First-principles data

## otherwise clean InP(111)A-2×2, reaction H2(g) + Cl* → H* + HCl(g) (exchange with a surface group; the molecule's H atom bonds to the surface group's Cl atom, and the rest of the molecule stays on the surface) at a surface In atom, a neighbouring P bears H, 1.80 nm² cell
RPBE//r2SCAN+rVV10 results
remark: not checked against measurements
E(separated products) − E(separated reactants): 1.15 eV

## hydroxylated rutile SnO2(110) (4.7 terminal OH nm⁻², 4.7 bridging OH nm⁻²), reaction O-H* + Sn(iPr)(NMe2)3 → O-Sn(iPr)(NMe2)2* + HNMe2 (first ligand exchange), 1.29 nm² cell
r2SCAN+rVV10 results
remark: not checked against measurements; other bonds change too; sensitive to the slab's thickness
E(separated products) − E(separated reactants): -1.11 eV
reaction energy to the adsorbed product state, referenced to the separated reactants, before desorption: -1.72 eV
E_des of the gaseous product: 0.61 eV

## otherwise H-covered Ge(001)-2×1, reaction CH3* + H* → CH4(g) (recombinative desorption) at facing atoms of two dimer rows (Ge-CH3 and Sn-H), 2.56 nm² cell
r2SCAN+rVV10 results
remark: not checked against measurements
ΔE_rxn (separated products): 0.99 eV
ΔE(ads. products), pre-desorption reaction energy: 0.85 eV
E_des of the gaseous product: 0.14 eV

## SiH2I2* → SiH2I* + I* on the Si-terminated MnP-type RhSi(011) surface (b < a < c setting) with 12.6 Si nm⁻² preadsorbed, 1.58 nm² cell
r2SCAN+rVV10//rev-vdW-DF2 results
remark: not checked against measurements; the search may have missed a lower arrangement of the layer
reaction energy with each species adsorbed separately: -1.16 eV

## Si0.5Ge0.5(100)-(2×1), with one Cl on each dimer atom, etch step (*Ge)SiCl3 + *Ge-Cl → *Ge + *Ge + SiCl4(g) (SiCl4 leaving, with a neighbour's Cl; once the site has reacted with 2 Cl2), at the Si that starts bonded to Cl at 2.07, Cl at 2.07, Cl at 2.08, Cl at 2.68 and Ge at 2.55 Å, whose 2.55 Å bond breaks, 1.22 nm² cell
HSE06-D3(BJ)//r2SCAN+rVV10 results
remark: r2SCAN+rVV10 missed its lab check on desorption; includes the strain of a crowded layer; may include the relief of strain in an etched pit; one random arrangement of the alloy
ΔE_rxn (to separated products): -1.29 eV
desorption energy of the gas-phase product: 0.39 eV

## reaction ZrF4* + AlH3* → AlH3F* + ZrF3* on Al-terminated D023-ZrAl3(110)
r2SCAN+rVV10//rev-vdW-DF2 results
remark: this method puts whole depositions too far uphill
reaction energy with each species adsorbed separately: 1.03 eV

## bare (001) surface of monoclinic WO3, reaction InMe3 → InMe2* + Me* (dissociative adsorption), 1.08 nm² cell
RPBE//r2SCAN+rVV10 results
remark: not checked against measurements; charge probably enters the slab's conduction band, so it's sensitive to the k-mesh and method
reaction energy ΔE, separated reactants → product, at the most favorable site found: -0.25 eV

## the reaction AlH2(N(CH3)2)* → AlH2* + N(CH3)2* on Al-terminated NiAl(100)
r2SCAN+rVV10//rev-vdW-DF2 results
remark: this method puts whole depositions too far uphill
reaction energy with each species adsorbed separately: 0.18 eV

## Ge(111) capped by a monolayer of H, one on each topmost Ge, etch step (*Ge)SiI3 + I(g) → *Ge• + SiI4(g) (I• breaking the last Si-Ge back bond, from the Si side), 1.25 nm² cell
rev-vdW-DF2//r2SCAN+rVV10 results
remark: not checked against measurements; its electronic state is in doubt; without the halogen atom's spin-orbit coupling
energy of reaction between the separated reactants and the separated products: -0.70 eV
reaction energy to the adsorbed products, referenced to the separated reactants, excluding desorption: -1.11 eV

## HCOOH* dissociation to HCOO* and H* on the Rh(111) surface with 1.9 preadsorbed EtCp ligands per nm², 1.57 nm² cell
optB88-vdW//rev-vdW-DF2 results
remark: not checked against measurements
reaction energy with each species adsorbed separately: -0.73 eV

## decomposition of surface-bound HCO to surface-bound CH and O on Si-terminated ZrSi2(021) (c < a < b)
RPBE//rev-vdW-DF2 results
remark: not checked against measurements
reaction energy with each species adsorbed separately: -1.80 eV

## transfer of C2H5 from adsorbed Al(C2H5) to the Al/Ru-terminated RuAl(110) surface, leaving Al*
optB88-vdW//rev-vdW-DF2 results
remark: this method puts whole depositions too far uphill
reaction energy with each species adsorbed separately: 0.29 eV